Simulation summary

r2SCAN+U+rVV10 predicts that β-TiCl3 has an electron eff. mass (ab plane) of 18 m_e and a me* along c of 4.4 m_e.

r²SCAN predicts that AgScZrS4 (Imma) has an electron effective mass along a of 0.37 m_e, an electron mass parallel to the b-axis of 0.39 m_e and a me* along c of 0.77 m_e.